{"formula": "LaY2OsSi2", "sg": "Pnma", "xc": "r2SCAN, with independent particles", "film's extinction coefficient k at 193 nm": 1.94, "film's refractive index n at 193 nm": 1.52, "thickness for an optical density of 3 at 193 nm [nm]": 56}